DFT results

When B₂HfO₆Sr (R-3) is calculated with an estimate of Eu²⁺'s light (r2SCAN+U ΔSCF and a learned potential's force constants, scaled to measurement), the estimated energy of Eu²⁺'s 5d-4f emission is 2.99 eV.